transition-state theory on r2SCAN+rVV10 with PBEsol's prefactor run on single Ru adatom at a square-microfaceted A step of Ru(0001) whose edge has Sb in every third site (remark: this method missed its lab check on barriers; the adatom is metastable, as it's lower once it enters or rearranges the surface; the program warned about an electronic state; functionals disagree on its spin; the slab's magnetism may be an artefact; the added element's arrangement is assumed) finished: rate per path of hopping on the terrace (25 °C) = 42000 s⁻¹, rate per path of hopping on the terrace (100 °C) = 1.6e+06 s⁻¹, rate per path of hopping on the terrace (250 °C) = 1e+08 s⁻¹, rate per path of hopping on the terrace (400 °C) = 1e+09 s⁻¹